formula  symmetry  case  method  average Bi 4f7/2 screening shift [eV]
ZrBiO$_{4}$  P$\bar{1}$, No. 2  element: Bi  r2SCAN  1.11
Na2SnBi  P4/mmm  element: Bi  r2SCAN  -0.30